Calculated properties

DFT (r2SCAN) predicts that a neutral C interstitial (C_i) in fcc copper (cell size N_atoms = 27) has a density of states within about 0.4 eV of the Fermi level of 0.306 states/eV per atom.
DFT-PBE gives a neutral Si-site vacancy (V_Si) in hexagonal W2CSi in No. 194 (32 atoms per supercell, pure elements as reference) a defect formation energy of 0.84 eV.
MACE-MPA-0+D3(BJ) (machine-learned potential) gives an ultrathin sheet of 3R-MoSSe in No. 160 (number of layers: 4) a cleavage energy of 0.58 J/m2.
SevenNet-0 (machine-learned potential) predicts that a neutral Se-site vacancy (V_Se) in orthorhombic CuInSSe in No. 25 (32 atoms per supercell, pure elements as reference) has a defect formation energy of 1.72 eV.
DFT-PBE gives the (001) facet of rock-salt niobium monocarbide in No. 225 (film thickness 13.3 Å) a density of states within about 0.2 eV of the Fermi level of 0.343 states/eV per atom.
DFT (LDA) predicts that monoclinic Ga5AlP5As in No. 6 has an energy of formation of -0.42 eV/atom.
LAK predicts that the (001) surface of tetragonal BaO2 in I4/mmm (13.5 Å film) has an ionization energy of 4.70 eV.
HSE06@PBE predicts that the (11-20) facet of trigonal ordered GaP0.5As0.5 in No. 156 (film thickness 3.9 Å) has a theoretical smallest direct gap of 2.583 eV. When GaP0.5As0.5 (alloy, F-43m) is measured, the smallest direct gap is 2.04 eV (polycrystal, 1e+17 carriers per cm³, 300 K, electroreflectance).